rubidium silver carbide RbAgC₂ in #131; r2SCAN+rVV10 (remark: doubtful: it relaxed to a cell whose proportions differ from the given one's by over 8%); calculated E_gap 2.6 eV